Simulation summary

| Compound | Case | Theory | Shortest Ir-Ir bond distance [Å] | Largest bond length d(Ir–Ir) [Å] | d(Ir–Cl_ads) [Å] |
|---|---|---|---|---|---|
| Ir(111), with a quarter layer of O in fcc hollows (2×2) | surface Ir atom (bonded to 9 Ir, and to Cl of the adsorbate; 1.2 Å below the adsorbate-free surface's top heavy atom) beside adsorbed atomic Cl, coverage 0.98 per nm² | r²SCAN+rVV10 | 2.71 | 2.74 | 2.29 |